Calculated properties

According to HSE, a nitrogen interstitial in monoclinic HfO2 (N↑ − N↓ equivalent to 0 μB at q = +1 and 1 μB at q = 0, higher-lying local minimum at q = +1) has a charge-state transition level (+/0) referenced to the VBM of 2.42 eV and a charge-state transition level (+/0) under the CBM of 3.30 eV.
According to rev-vdW-DF2, Ni/Si-terminated NiSi(111) with adsorbed CH3N(CH3)CH2CHNCH3 has a d_min(N–Si), adsorbate N to surface Si of 1.75 angstrom, a d_min(C–Si), adsorbate C to surface Si of 1.99 angstrom, a r_max(C–N), adsorbate-internal bonds of 1.50 angstrom and a C-C bond length of the adsorbed species of 1.53 angstrom.
At the HSE06 on r2SCAN geometries level, an In atom (neighbours O at 2.15, 2.18, 2.21, 2.25, 2.25 and 2.25 Å; nearest metal Zn at 2.98 Å; 3.53 Å from the defect) at an O vacancy (charge +1; the missing O was bonded to 2 In and 2 Zn; nearest metals In at 1.8 Å, Zn at 2.0 Å, In at 2.6 Å, Zn at 3.0 Å and Zn at 3.0 Å) in indium zinc oxide (amorphous, 1 In per 2 Zn) (remark: not checked against measurements; a learned potential made the glass; this method's Ga and In couplings were 30 to 70% too small in two measured radicals; the isotropic part lacks core polarization; this form is never the stable one in HSE06) shows a ¹¹⁵In isotropic hyperfine coupling constant of -35.8 MHz, a smallest-magnitude eigenvalue of the In-115 hyperfine matrix of -34.9 MHz, a second-strongest principal hyperfine coupling to the indium-115 nucleus of -36.1 MHz and a largest-magnitude principal value of the ¹¹⁵In hyperfine tensor of -36.5 MHz.
At the r2SCAN + Boltzmann transport with a constant mean free path level, TiRh3 (Pm-3m) (r2SCAN structure) (remark: this method missed its lab check) shows a weak-field ordinary Hall coefficient at 295 K of 1.38 ×10⁻¹⁰ m³/C.
At the r²SCAN level, substitutional gallium (Ga_Hf) near the interface in an amorphous HfO2-on-InGaZn4O7 stack, both layers amorphous (interface 1, depth 0.7 Å into a-HfO2, 5 oxygen neighbors) (remark: one site in one model; the same calculation in HSE06 missed its lab check) shows an effective correlation energy U (negative for negative-U behavior), charge state 0 of -0.05 eV.
At the transition-state theory on rev-vdW-DF2//r2SCAN+rVV10 level, MoCl5 adsorbed on a full inhibitor layer of trimethoxy(propyl)silane (bound by Si(nPr)(OMe)3 → SiC5H13O2* + CH2O* + ½ H2; 2.0 per nm²), less one molecule per cell, on bare W(110) surface (A = 1.48 nm², P = 10 Pa) (remark: not checked against measurements; its electronic state is in doubt; the reference layer relaxed to a lower form; with estimated vibrations) shows a log10 of the equilibrium fractional coverage by the intact molecule at 400 °C, ignoring reactions of 0.0.
At the RPBE at r2SCAN's lattice level, carbon on the nitrogen site in sinoite (Si2N2O) (charge 0, C1 symmetry, atom: the defect's C, with 3 Si as neighbours) shows a largest wavenumber from the one-atom partial Hessian (rest of the lattice frozen) of 906 1/cm.
At the LAK ΔSCF on r2SCAN geometries level, an O atom (neighbours Ga at 1.78 Å (which has 4 O), In at 2.07 Å (6 O), In at 2.36 Å (6 O); 2.98 Å from the defect) at an O vacancy holding two H (charge 0; as two H on metals; the missing O was bonded to 2 In and 1 Zn; nearest metals In at 2.0 Å, In at 2.4 Å, Zn at 3.2 Å, Ga at 3.3 Å and Ga at 3.6 Å) in amorphous InGaZnO4 (remark: not checked against measurements; a learned potential made the glass) shows an O 1s core-level binding energy shift relative to the O average in the defect-free film of -0.41 eV.
According to PBE0-D3(BJ)//ωB97X-D3(BJ), the gas-phase dissociative ionization e⁻ + ReO3(OMe) → ReO2(OMe)⁺ + O + 2 e⁻ (remark: not checked against measurements) has a thermochemical threshold E_th(0 K) of 14.82 eV.
At the transition-state theory on HSE06-D3(BJ)//r2SCAN+rVV10 level, tricarbonyl(trimethylenemethane)ruthenium adsorbed on a full inhibitor layer of butanethiol (bound by BuSH + OH* → C4H9S* + H2O; 3.0 per nm²) on m-ZrO2(-111) hydroxylated with 4.5 bridging OH nm⁻² (slab cell with a surface area of 1.33 nm²) (remark: not checked against measurements; with estimated vibrations) shows an Arrhenius activation energy for molecular desorption (250 °C) of 0.79 eV, a common logarithm of k_des in s⁻¹ for the molecularly adsorbed species leaving intact at 150 °C of 8.2, a common logarithm of k_des in s⁻¹ for the molecularly adsorbed species leaving intact at 250 °C of 10.0 and a common logarithm of k_des in s⁻¹ for the molecularly adsorbed species leaving intact at 350 °C of 11.2.
At the GGA-PBEsol level, polar Pca2₁ Hf0.5Zr0.5O2 containing Sc on 6.25% of cation sites together with compensating O-site vacancies on 1.56% of O sites (epitaxially strained to the (111) plane of the polar phase at -3% biaxial strain, in its own lowest-energy orientation, single Hf15Zr15Sc2O63 SQS) (remark: not checked against measurements) shows an energy referenced to the polar Pca21 film of -1.5 meV per formula unit.
According to r2SCAN+rVV10, the etch step HF(g) → F (on 1 Ir) + H (on 1 O) (HF splitting its H-F bond, starting over Ir and O) on clean IrO2(110) slab (A = 1.20 nm² per surface cell) (remark: not checked against measurements; no saddle was found) has an E_TS − E_IS of 0.00 eV.
According to RPBE at r2SCAN's lattice, germanium on a lattice site adjacent to a nitrogen interstitial in Si (q = -1, point group C1) has a mean N–Si distance over 2 neighbors of the defect N atom in a 64-site cell with one k-point of 1.667 angstrom.
At the PBEsol ΔSCF on r2SCAN geometries level, aluminum on a lattice site adjacent to phosphorus on a lattice site in Ge (at the measured lattice, charge 0, atom: Al with 1 P at 2.41 Å and 3 Ge at 2.45 to 2.46 Å, part of the defect) (remark: such values missed their lab check, which had only other elements; one k-point can split like atoms by about 0.3 eV) shows an Al 2p core-level binding energy shift relative to substitutional Al on the Ge site in charge state -1 of 0.61 eV.
At the transition-state theory on PBE0-D3(BJ) level, the gas-phase reaction BH2(OiPr) → BH + iPrOH (remark: not checked against measurements; the saddle lies below the separated products) shows a base-10 logarithm of the high-pressure limiting rate constant (in s⁻¹) at 200 °C of -39.1, a base-10 logarithm of the high-pressure limiting rate constant (in s⁻¹) at 300 °C of -29.1 and a base-10 logarithm of the high-pressure limiting rate constant (in s⁻¹) at 400 °C of -22.1.
At the LAK on r2SCAN geometries level, an O atom (neighbours Zn at 1.99 Å (which has 4 O), In at 2.15 Å (6 O), In at 2.20 Å (5 O), In at 2.31 Å (6 O); 2.74 Å from the defect) at an O vacancy holding two H (charge +1; as two H on metals; the missing O was bonded to 4 In and 1 Zn; nearest metals Zn at 1.9 Å, In at 2.4 Å, In at 2.6 Å, In at 2.8 Å and In at 2.8 Å) in amorphous In-Zn oxide (In:Zn = 5:1) (remark: a learned potential made the glass; the structure isn't a minimum in HSE06; this form is never the stable one in HSE06) shows an isotropic hyperfine interaction constant of the ¹⁷O nucleus of -14.6 MHz, a smallest-magnitude principal value of the ¹⁷O hyperfine tensor of -5.5 MHz, an intermediate-magnitude principal value of the ¹⁷O hyperfine tensor of -5.5 MHz and an oxygen-17 principal hyperfine parameter A of largest magnitude of -32.9 MHz.
According to r2SCAN on r2SCAN+rVV10 geometries, a C atom (in C6H19AlN3; bonded to 3 H and N; C-N 1.45 Å; one of 4 alike) of reacted Al(NMe2)3 (turned into C6H19AlN3 (with H from the slab, on Al and O)) on am-Al2O3 with a surface OH concentration of 7.2 per nm² (surface coverage 0.90 nm⁻²) (remark: one small patch, and a learned potential made the glass; the surface is metastable, as it has a lower form; other products may be lower) has a ground-state q_Bader(C) of 0.42 e, a Bader charge of C with the core hole (hole charge included) of -0.76 e, an adsorbate's uptake of Bader electrons in response to core ionisation (overstates the charge transfer) of 0.09 and an initial-state C 1s CLS range over like atoms (max − min) of 0.36 eV.
At the r2SCAN+rVV10//rev-vdW-DF2 level, atomic Br adsorbed on Si-terminated hexagonal MoSi2(10-11) (remark: the same calculation in rev-vdW-DF2 missed its lab check; the surface itself rearranges) shows an adsorption energy E_ads (negative = bound) of -3.28 eV and an energy of formation from HBr(g) and H2(g) of -1.59 eV.
According to DD-r2SCAN, Cu on Hf's site in HfZrO4 (Pc) (an ordered alloy, in its lowest form at each charge) (remark: not checked against measurements) has a relaxation volume at charge -1, Fermi level at the top of the valence band of -1.5 Å3 and a relaxation volume for q = -1, E_F at the CBM of -3.7 Å3.
At the HSE06 on r2SCAN geometries level, an O atom (bonded to 2 In and 1 Ga; 3.55 Å from the defect) at interstitial H (charge -1; as H on metal; nearest metals In at 1.8 Å, In at 2.2 Å, Ga at 2.9 Å, In at 3.0 Å and Zn at 3.7 Å) in amorphous oxide with a metal composition of In:Ga:Zn = 3:1:1 (remark: such values missed their lab check; a learned potential made the glass; usually not the lowest form at this charge; includes a lasting rearrangement of the glass) shows a ¹⁷O QCC (C_Q) of 4.70 MHz.
At the ωB97M-V//ωB97X-D3(BJ) level, gaseous MnCp2 (name: bis(cyclopentadienyl)manganese) (remark: a ground state's spin is unsure) shows a contribution of manganese 3d atomic orbitals to the molecular orbital that loses an electron on vertical ionization of 91 % and a root-mean-square radius of the orbital emptied on vertical ionisation of 1.1 angstrom.
At the r²SCAN level, Cd-doped Σ9 (221)[1-10] symmetric tilt grain boundary of fcc Al (solute coverage of one atom per 0.96 nm²) (remark: not checked against measurements) shows a solute segregation energy at the fracture surface, lowest-energy site of both surfaces, relative to a substitutional site in bulk Al (negative means attraction to the surface) of -0.89 eV.
At the ωB97X-D3(BJ) level, gaseous PtBr(CO)2 (name: bromodicarbonylplatinum) shows a lowest net spin N_α − N_β on one CO ligand (Hirshfeld partitioning) of 0.10 and a highest Hirshfeld spin population on one carbonyl ligand of 0.11.
According to r²SCAN, atomic hydrogen adsorbed on L12-structured Al3Zr(111) at one atom per cell (periodic surface cell of 116 Å²) (remark: not checked against measurements; a wider cell would probably scatter more) has a share of surface-reflected electrons that conserve k∥ of 0.94 and a probability of electron reflection into another band of 0.22.